Computed values

Calculations on B replacing Zn in ZnTe (charge state +1) with r2SCAN yield a direction-independent on-site spring constant k of boron of 7.7 eV/Å².